First-principles data

## Si(100) (2×1) surface with two H per dimer, one on each dimer atom, reaction Si-H* + HfBr4 → Si-HfBr3* + HBr (ligand exchange on a hydrogen-ended surface), cell cross-section 1.18 nm² parallel to the surface
transition-state theory on HSE06-D3(BJ)//r2SCAN+rVV10 results
remark: not checked against measurements; the products lie above the transition state
log10 of the rate constant in s⁻¹ from the adsorbed state at 300 °C: -0.4
log10 of the rate constant in s⁻¹ from the adsorbed state at 400 °C: 1.7

## OH-covered a-SiO<sub>2</sub> with 4.1 OH nm⁻², reaction O-H* + SiH3(NSi2H6) → O-SiH2(NSi2H6)* + H2 (first ligand exchange), cell cross-section 1.45 nm² parallel to the surface
transition-state theory on r2SCAN+rVV10 results
remark: this method missed its lab check on barriers; one patch of a glass that a learned potential made
log10 of the rate constant in s⁻¹ from the adsorbed state at 300 °C: 0.6
log10 of the rate constant in s⁻¹ from the adsorbed state at 400 °C: 2.2